Within rev-vdW-DF2, Nb substituting for one Si atom at a depth of 5.3 Å in Si-terminated ZrSi2(021) (lattice parameters c < a < b, Nb relaxed off-site) is found to have a height h of Nb above the top atoms of the bare surface of -4.39 Å, a Nb off-centering distance of 0.90 Å, a Nb–Si nearest-neighbour distance of 2.46 Å, a Nb–Zr nearest-neighbour distance of 2.75 Å, a Bader net atomic charge Q(Nb) of 0.35 e and a maximum host-atom displacement of 0.30 Å.